Calculated properties

FeCo(110) (Pm-3m) on a nickel oxide (100) (Fm-3m) substrate by r2SCAN+rVV10 with HSE06 band edges (remark: this method failed a lab check: a barrier's change between two metals on one substrate) => electron barrier 2.53 eV, hole barrier 2.10 eV
calcium zirconate (001) (Pnma) grown on niobium(110) (Im-3m) by r2SCAN+rVV10 (remark: this method missed its lab check) => static permittivity of the film's bulk crystal along the normal 29.0, electronic permittivity of the film's bulk crystal along the normal 4.29
platinum monogermanide (101) (Pnma) grown on tantalum disilicide (10-10) (P6422) by r2SCAN+rVV10 => work of separation 2.98 J/m², shortest distance across 2.33 Å, contact potential 0.47 eV
diyttrium carbide (0001) (R-3m) grown on yttrium platinum antimonide (110) (F-43m) by r2SCAN+rVV10 (remark: this method failed a lab check: work of separation) => work of separation 2.25 J/m²